With r2SCAN meta-GGA, we obtain for beryllium oxide in P6_3mc, No. 186 (WZ, (0001)[2-1-10] shear loading, other σij = 0) a shortest Be-O distance (among the unstrained crystal's neighbours, at the highest stress) of 1.59 Å and a longest Be-O distance (among the unstrained crystal's neighbours, at the highest stress) of 1.77 Å.